Simulation summary

crystal  symmetry  system  method  electron affinity [eV]
calcium tungsten oxide  No. 13  (010) surface, 5.8 Å film  HSE12+SOC  2.42